crystal	symmetry	system	functional	result
hexagonal Ba1 Ni1 O3	P6₃mc, #186	Au dopant on a Ni site, 1 out of 6	optB88-vdW	net spin moment of the cell 1 μB; largest spin moment on one atom 0.324 μB
hexagonal Bi2 Mg1 Zr6	P6̄2m, #189	(101̄0) surface, 20.2 Å thick	r²SCAN	surface energy 1.42 J/m2
rhombohedral Se3 Si1 Te3 Y8	R3̄m, #166	Br dopant on a Se site, 1 out of 6	r2SCAN+SOC	density of states within about 0.4 eV of the Fermi level 0.432 states/eV per atom
monoclinic As1 In6 P5	Pm, #6	S dopant on a P site (site 2 of 5), 1 out of 10	PBEsol	substitution energy -0.05 eV